First-principles data

We ran r2SCAN+rVV10 on the reaction Mo(CO)6 → Mo(CO)5* + CO* at a full inhibitor layer of pivalic acid (bound by tBuCOOH → C5H9O2* + ½ H2; 3.9 per nm²), less one molecule per cell, on clean (100)-oriented TiN surface (1.78 nm² cell) and found that its d(Mo–C) of the reacting pair at the TS is 2.42 Å and its d(C–Ti) of the reacting pair at the TS is 3.30 Å.